Computed values

According to DFT-r2SCAN, tetragonal NbMoNi14 [P4/mmm, #123] has a d_NN(Ni–Ni) of 2.46 angstrom, a minimum molybdenum–nickel bond distance d_min of 2.52 angstrom and a minimum niobium–nickel bond distance d_min of 2.53 angstrom.

According to r2SCAN+rVV10, triclinic NaAg2SbCl8 [P-1, #2] has a minimum antimony–chlorine bond distance d_min of 2.41 angstrom, a minimum silver–chlorine bond distance d_min of 2.51 angstrom and a minimum sodium–chlorine bond distance d_min of 2.62 angstrom.